{"compound": "C₄HfTa₃", "space_group": "Pm-3m, cubic", "method": "PET-OMat-S (machine-learned potential)", "bulk modulus [GPa]": 290}
{"compound": "AuSr₂", "space_group": "I4/mmm, tetragonal", "method": "HSE", "mean Fermi velocity [10⁵ m/s]": 5.346, "shear modulus (Hill average) [GPa]": 10.90, "Young's modulus (Hill average) [GPa]": 28.10, "elastic constant C11 [GPa]": 46.26, "elastic constant C12 [GPa]": 14.32, "elastic constant C13 [GPa]": 11.38}
{"compound": "Ce₃Li₂NaS₆", "space_group": "C2/m, monoclinic", "method": "GGA-PBEsol", "formation energy [eV per atom]": -1.72}
{"compound": "CoNiCu4", "space_group": "P4/mmm", "method": "r2SCAN+rVV10", "formation energy [eV per atom]": 0.07}